1. Al3GaIn3P7 in No. 160: DFT-PBEsol theoretical smallest direct gap 0.962 eV
2. dolomite CaMgC2O6 in R-3: DFT-PBEsol theoretical smallest direct gap 5.490 eV